amorphous SiO2 with a surface OH density of 4.1 nm⁻², band of the bend of OH bonded to Si (mixed with the Si-O stretch of OH bonded to Si; the 2nd highest in wavenumber of 3 such; one mode per cell) at the reacting site before the step (O)2Hf(NEtMe)2* + H2O → (O)2Hf(NEtMe)(OH)* + HNEtMe (earlier: Hf(NEtMe)4 binds at O-H and loses NEtMe as HNEtMe, then the grafted group loses NEtMe as HNEtMe to another O-H), slab model with a cell area of 1.5 nm² by rev-vdW-DF2 (remark: not checked against measurements; one small patch, and a learned potential made the glass) => infrared intensity (per cell, field normal to the surface) 21 km/mol
adsorbate-free Ru(0001), band of the C-C stretch of CH3 bonded to C (the 2nd highest in wavenumber of 3 such; 2 modes per cell) at the reacting site after the step Cu(acac)2 → Cu(acac)* + acac*, slab model with a cell area of 1.0 nm² by r²SCAN+rVV10 (remark: not checked against measurements; the product may have lower forms) => infrared intensity (per cell, field normal to the surface) 0.8 km/mol
bare Ir(111), band of the umbrella of CH3 bonded to C (one mode per cell) at the reacting site after the step Ru(EtCp)2 → C14H17Ru* + H* (Ru(EtCp)2 dissociates at a C-H bond of an ethyl's CH3), 1.0 nm² cell by r²SCAN+rVV10 (remark: not checked against measurements; the product may have lower forms) => infrared intensity (per cell, field normal to the surface) 0.1 km/mol
clean Si(100)-p(2×2) with buckled dimers, band of the antisymmetric deformation of CH3 bonded to N (mixed with the bend of CH bonded to two C and Hf; 12 modes per cell) at the reacting site after the step HfCp(NMe2)3 → Hf(C5H5)(NMe2)2* + NMe2*, slab model with a cell area of 1.2 nm² by PBEsol (remark: not checked against measurements; the product may have lower forms; rough, from few k-points) => infrared intensity (per cell, summed over both in-plane directions) 140 km/mol
amorphous InGaZnO4 with a surface OH density of 6.9 nm⁻², band of the symmetric C-H stretch of CH3 bonded to Al (one mode per cell) at the reacting site before the step O-AlMe(OiPr)* + H2O → O-Al(OH)(OiPr)* + CH4 (earlier: AlMe2(OiPr) monomer binds at O-H and loses Me as CH4), slab model with a cell area of 1.2 nm² by PBEsol (remark: not checked against measurements; one small patch, and a learned potential made the glass; rough, from few k-points) => infrared intensity (per cell, summed over both in-plane directions) 0.2 km/mol
hydroxylated m-ZrO2(-111) surface at a bridging OH coverage of 4.5 nm⁻², band of the Hf-O stretch of OH bonded to Hf and Zr (mixed with the bend of OH bonded to Hf and Zr; Hf-O stretch of O bonded to Hf and two Zr; one mode per cell) at the reacting site after the step O-H* + HfCl4 → O-HfCl3* + HCl, slab model with a cell area of 1.3 nm² by r²SCAN+rVV10 (remark: not checked against measurements; the product may have lower forms; less sure, as it couples to atoms that were held) => infrared intensity (per cell, field normal to the surface) 0.0 km/mol
β-Si3N4(0001) with NH2 and NH coverages of 6.0 and 6.0 nm⁻², band of the C-H stretch of CH2 bonded to C and N (mixed with the symmetric C-H stretch of CH3 bonded to N; the lower in wavenumber of 2 such; 2 modes per cell) at the reacting site before the step N-Hf(NH2)(NEtMe)2* + NH3 → N-Hf(NH2)2(NEtMe)* + HNEtMe (earlier: Hf(NEtMe)4 binds at N-H and loses NEtMe as HNEtMe, then NH3 replaces the grafted group's NEtMe with NH2, releasing HNEtMe), slab model with a cell area of 1.5 nm² by PBEsol (remark: not checked against measurements; rough, from few k-points) => infrared intensity (per cell, summed over both in-plane directions) 340 km/mol
adsorbate-free W(110), band of the W-O stretch of O bonded to Mo and W (mixed with the Mo-O stretch of O bonded to Mo and W; one mode per cell) at the reacting site after the step MoOCl4 → MoOCl3* + Cl*, slab model with a cell area of 1.1 nm² by PBEsol (remark: not checked against measurements; the product may have lower forms) => infrared intensity (per cell, field normal to the surface) 6.3 km/mol
hydroxyl-terminated α-Al2O3(0001) (15.3 μ-OH/nm²), band of the antisymmetric C-H stretch of CH3 bonded to C (2 modes per cell) at the reacting site after the step O-H* + Ru(EtCp)2 → O-Ru(EtCp)* + EtCpH, slab model with a cell area of 1.4 nm² by PBEsol (remark: not checked against measurements; the product may have lower forms; rough, from few k-points) => infrared intensity (per cell, summed over both in-plane directions) 28 km/mol
uncovered GaN(10-10), band of the Ga-Cl stretch of Cl bonded to Ga (one mode per cell) at the reacting site after the step HfCl4 → HfCl3* + Cl*, slab model with a cell area of 1.0 nm² by r²SCAN+rVV10 (remark: not checked against measurements; the product may have lower forms; less sure, as it couples to atoms that were held) => infrared intensity (per cell, field normal to the surface) 1.5 km/mol
adsorbate-free Rh(111), band of the symmetric Rh-C stretch of CH bonded to two C and Rh (mixed with the skeletal bend at CH bonded to two C and Rh; 2 modes per cell) at the reacting site before the step C5H5* + H* → CpH (earlier: CpH dissociates at a bond to H), slab model with a cell area of 1.0 nm² by PBEsol (remark: not checked against measurements) => infrared intensity (per cell, field normal to the surface) 1.1 km/mol